Computed values

[r2SCAN+rVV10] (0001)-oriented GaN with NH2 (θ = 0.75) and NH3 (θ = 0.25) on separate top Ga atoms, after Br-for-NH2 substitution at an areal density of 5.7 × 10¹⁴ cm⁻², periodic surface cell, 1.05 nm² in area (remark: a rebuilt layer, which a real surface needn't reach; from a provisional projection; the polar slab has an unscreened field): average Br–Ga ICOHP of added Br bonded to 1 Ga = -5.89 eV, mean ICOBI per Br–Ga bond, added Br with 1 Ga neighbours = 0.82